Calculated properties

Sr2Na4GeP4 [Cc, monoclinic] / r2SCAN+SOC / r2SCAN+SOC band gap 0.96 eV
C16H10AgF6N4O2Sb [P-1, triclinic] / r2SCAN+SOC / r2SCAN+SOC band gap 2.87 eV
C20H26CdN4O12S2 [P-1, triclinic] / r2SCAN+SOC / r2SCAN+SOC band gap 2.57 eV
Li3B5O10H2 [P41212, tetragonal] / r2SCAN+SOC / r2SCAN+SOC band gap 6.61 eV
CsAsS [C2/m] / r2SCAN+SOC / r2SCAN+SOC band gap 0.70 eV
KCs2Sb [P63/mmc, hexagonal] / r2SCAN+SOC / r2SCAN+SOC band gap 0.59 eV
BiAgCs2 [Cmcm, orthorhombic] / r2SCAN+SOC / r2SCAN+SOC band gap 1.07 eV
Rh3V2MgSb3 [Cc, monoclinic] / r2SCAN+SOC / r2SCAN+SOC band gap 0.53 eV
barite-type CsClO4 / r2SCAN+SOC / r2SCAN+SOC band gap 6.58 eV
AgCs2Cl3 [Pnma, orthorhombic] / r2SCAN+SOC / r2SCAN+SOC band gap 3.58 eV
CsS3 [P-1, triclinic] / r2SCAN+SOC / r2SCAN+SOC band gap 1.80 eV
BeGeBr4 [Cmcm, orthorhombic] / r2SCAN+SOC / r2SCAN+SOC band gap 3.40 eV
BaSb2F8 [C2/m] / r2SCAN+SOC / r2SCAN+SOC band gap 4.84 eV
C16H16O4S [P-1] / r2SCAN+SOC / r2SCAN+SOC band gap 2.28 eV
RhAgS2 [P3m1, trigonal] / r2SCAN+SOC / r2SCAN+SOC band gap 0.75 eV
AlNbBr8 [Cmcm] / r2SCAN+SOC / r2SCAN+SOC band gap 1.70 eV